Simulation summary

DFT (PBE) predicts that Zn$_{6}$SnSe$_{7}$ (I4/mmm) has a volume of 20.6 Å³ per atom.